First-principles data

## BaMgO<sub>4</sub> (space group C2)
DFT-HSE06 results
average distance d<sub>avg</sub> from Ba to the 8 nearest atoms: 2.664 Å

## LiBaCaCuO<sub>4</sub> (space group Pmmm), 1/1 SL
DFT-HSE06 results
average distance d<sub>avg</sub> from Ba to the 8 nearest atoms: 2.689 Å